| Compound | Symmetry | Case | Functional | Remark | Result |
|---|---|---|---|---|---|
| GdxDy1−xVO3 (x = 0.5) | Pnma | random solid solution | r²SCAN+U | One of its two starts of the spins gave no result, and may have been far lower, so its energies are only upper limits | average nearest-neighbor distance d(Gd–O) 2.45 Å; average nearest-neighbor distance d(Dy–O) 2.43 Å |
| SrSixGe1−xO3 (x = 0.75) | C2/c | random solid solution | r2SCAN meta-GGA | - | average nearest-neighbor distance d(Si–O) 1.63 Å; average nearest-neighbor distance d(Ge–O) 1.75 Å |